Calculated properties

Al5P3Sb2 (space group R3m), under biaxial strain of -4.5% in the (10-10) plane, other dimensions fixed; HISS+SOC; calculated energy band gap 0.23 eV
Ba2O6TaZr (space group P4/mmm); r2SCAN; formation energy per atom -3.37 eV per atom